Cs₂HgF₆ in P6₃mc was studied in r2SCAN meta-GGA, where its EFG Vzz (Hg) equals 2.01 ×10²¹ V/m², its ηQ(Hg) equals 0.01, its magnitude of the Hg quadrupole coupling constant equals 18.8 MHz and its max. NQR freq. (Hg) equals 9.41 MHz.
Within r2SCAN meta-GGA, Sc₂CrAuC in P4/mmm is found to have an EFG Vzz (Au) of 16.9 ×10²¹ V/m², a ηQ(Au) of 0.00, a magnitude of the Au quadrupole coupling constant of 223 MHz and a max. NQR freq. (Au) of 112 MHz.
CaIrPdSi₂ in I4̄m2 was studied in r2SCAN meta-GGA, where its EFG Vzz (Si) equals -1.45 ×10²¹ V/m².
MgIr2Zn6 in R-3m was studied in r2SCAN meta-GGA, where its EFG Vzz (Ir) equals -8.03 ×10²¹ V/m² and its ηQ(Ir) equals 0.00.